First-principles data

According to HSE06+D3, C16H4Cl4N4 in P-1 (at 1.5 GPa) has a longest distance from Cl to its first shell of neighbours of 1.700 Å and a change in volume of -10.07 %. At the DFT-PBEsol level, AlGaCu₂S₄ in I4̄, tetragonal shows a calculated smallest direct gap of 1.261 eV. According to DFT-r2SCAN, CdSn₄Se₂Te₃ in R3m, rhombohedral (on the lattice of Pb4CdSe2Te3) has a calculated smallest direct gap of 0.609 eV. According to MACE-MPA-0 (machine-learned potential), PtPdV₆ in Pm3̄, cubic has a bulk modulus of 178 GPa. At the HSEsol level, Li₂MgSiSe₄ in I4̄2m, tetragonal shows a calculated smallest direct gap of 3.387 eV and a median energy of the optical transitions of 7.352 eV. According to SevenNet-0+D3(BJ) (machine-learned potential), CH₄N₂O in P4/nmm, tetragonal has an elastic constant C44 of 2.24 GPa and a Poisson's ratio (Hill average) of 0.371. At the DFT-PBEsol level, Ca2RhZnO6 in C2/m shows a net moment of 0.26 μB/atom. According to vdW-DF3-opt2, TiV2W in Immm (-1% biaxial strain in the (100) plane) has a density of states within about 0.2 eV of the Fermi level of 1.384 states/eV per atom and a mean Fermi velocity of 3.092 10⁵ m/s. According to DFT-r2SCAN, NbTiSc₂Ge₂ in P4̄m2, tetragonal (-3% biaxial strain in the (001) plane) has a density of states within about 0.2 eV of the Fermi level of 0.859 states/eV per atom, an energy relative to the unstrained cell of 26.17 meV/atom and a mean in-plane stress, positive in tension of -7.365 GPa. According to DFT-r2SCAN, RuOsZr₈ in P1̄, triclinic has a lattice constant a of 5.840 Å, a lattice constant b of 5.840 Å, a lattice constant c of 6.622 Å, a density of 8.165 g/cm³, a mean distance to the nearest neighbour of 2.824 Å and a shortest distance from Os to its first shell of neighbours of 2.821 Å. According to DFT (LDA), CH₃F in P2₁/c, monoclinic (at 2 GPa) (remark: doubtful: the cells may differ in a second way, such as a distortion that only some of them made, so their differences needn't come from the stated change) has a volume of 6.9 Å³/atom. At the DFT-PBEsol level, Cu₃Sr₂O₅ in Cmmm, orthorhombic (+1.6% uniaxial strain along [100]) shows a volume of 13.0 Å³/atom. At the BEEF-vdW level, MgCu₂Cl₄ in Fmm2, orthorhombic shows a volume of 24.0 Å³/atom. According to GAM, VNb3C2N2 in P3m1 has a volume of 10.6 Å³/atom. At the DFT-PBEsol level, Mo₃HfN₄ in C2/m, monoclinic (-3% uniaxial strain along [001]) shows a volume of 10.1 Å³/atom. At the DFT-PBEsol level, RuY in Pm3̄m, cubic (-2.25% uniaxial strain along [111]) shows a volume of 18.8 Å³/atom. According to r2SCAN+D3(BJ), carbon bisulfide in Cmce, orthorhombic has a volume of 25.7 Å³/atom. According to r2SCAN+SOC, Lu2InSi2 in Immm (remark: doubtful: it includes the strain energy of another functional's geometry) has an energy of formation of -0.64 eV/atom. According to DFT-r2SCAN, W2S3 in P21/m (-0.5% biaxial strain in the (001) plane) has a lattice constant a of 6.097 Å, a lattice constant b of 3.198 Å, a lattice constant c of 8.704 Å, a density of 9.304 g/cm³, a mean distance to the nearest neighbour of 2.398 Å and a shortest distance from W to its first shell of neighbours of 2.339 Å. According to DFT-r2SCAN, Cd₃Ag₃Mg₂ in P6̄m2, hexagonal (-0.8% uniaxial strain along [1-100]) has a density of states within about 0.2 eV of the Fermi level of 0.295 states/eV per atom, an energy relative to the unstrained cell of 0.433 meV/atom and a uniaxial stress, positive in tension of -0.749 GPa. At the DFT-PBEsol level, PbCu₃Pd₄ in I4/mmm, tetragonal shows a density of states within about 0.2 eV of the Fermi level of 0.326 states/eV per atom. At the DFT-r2SCAN level, YSn2 in Cmcm (+1.2% biaxial strain in the (001) plane) shows a volume of 26.8 Å³/atom. According to DFT-r2SCAN, cubic lead(II) titanate in Pm3̄m, cubic has an onset of strong absorption (10 per μm) of 3.056 eV, a reflectance at 589 nm of 24.83 %, a refractive index at 589 nm of 2.986, an extinction coefficient at 589 nm of 0.002, a refractive index at 193 nm of 2.301 and an extinction coefficient at 193 nm of 1.623. Measurements on PbTiO3 (tetragonal, P4mm) find a refractive index of 2.75 (at 589 nm). At the DFT-r2SCAN level, NiCo₅Ir in Cmcm, orthorhombic shows a density of states within about 0.4 eV of the Fermi level of 0.905 states/eV per atom, a spin polarisation near the Fermi level of -50.71 % and a largest spin moment on one atom of 2.010 μB.